| Crystal | System | Method | Remark | Stable charge with the Fermi level at the VBM of Si0.75Ge0.25 [e] | Stable charge with the Fermi level at the CBM of Si0.75Ge0.25 [e] |
|---|---|---|---|---|---|
| a Si dangling bond (backed by two Si and one Ge) near the interface of SiO2 on Si0.75Ge0.25(110) strained to Si | 0.9 Å into the Si0.75Ge0.25 from interface 2 | HSE06 | one site in one model; shallow levels aren't counted | 0.00 | -1 |